First-principles data

NiRhRu4(11-20) surface in P3m1, trigonal, 5.3 Å film
functional: r2SCAN+rVV10
remark: doubtful: the cells may be in different spin or electronic states, so their differences needn't come from the stated change
E_vac − EF: 4.53 eV

Ga2Sr2BaSi2(010) surface in Immm, orthorhombic, 12.1 Å film
functional: r2SCAN
E_vac − EF: 3.42 eV

Pd2NiSn4 in R-3m, (10-11) surface, 7.2 Å film
functional: r2SCAN
E_vac − EF: 4.38 eV

ordered ZrSe0.5Te1.5 in P-3m1, trigonal, two-dimensional (2D) nanosheet, 1 layer
functional: MS-B86bl
E_vac − EF: 4.84 eV

ZnHfMg(100) surface in P4/nmm, tetragonal, 8.0 Å film
functional: rev-vdW-DF2
E_vac − EF: 3.75 eV

Ge3Se4(010) surface in C2/m, monoclinic, 9.3 Å film
functional: MGGAC
E_vac − EF: 5.24 eV

BiInCuCo(010) surface in Pmc2_1, orthorhombic, 16.4 Å film
functional: HISS
E_vac − EF: 4.41 eV

AgCaGe2, slab model of the (010) surface, about 8 Å thick (on the ordered crystal's own axes)
functional: LDA
E_vac − EF: 4.26 eV

ZnAg4Ca5(101) surface in P4/mmm, tetragonal, 14.3 Å film
functional: BEEF-vdW
E_vac − EF: 3.40 eV

Sc2S3 (scandium(III) sulfide), fluorine substitutional on sulfur (3-fold site) in a sheet, 1 in 21
functional: HSE06
remark: doubtful
E_vac − EF: 4.66 eV

LaZnAs2, (100) film, about 8 Å thick (on the ordered crystal's own axes), with Ag for the outermost Zn
functional: r2SCAN
E_vac − EF: 3.62 eV

Ga3PdSr2(11-20) surface in P-6m2, hexagonal, 4.3 Å film
functional: r2SCAN-L
E_vac − EF: 3.15 eV

Ga2Au4Y3(001) surface in C2/m, monoclinic, 7.7 Å film
functional: r2SCAN+SOC
E_vac − EF: 4.03 eV

AuNiTaTi(110) surface in P4mm, tetragonal, 9.0 Å film
functional: HSE06
E_vac − EF: 4.62 eV

InSc3Mg(110) surface in Cmcm, orthorhombic, 9.1 Å film
functional: r2SCAN
E_vac − EF: 3.38 eV

UBC (uranium borocarbide) in Cmcm, orthorhombic, (100) surface, 9.0 Å film
functional: PBEsol
E_vac − EF: 3.48 eV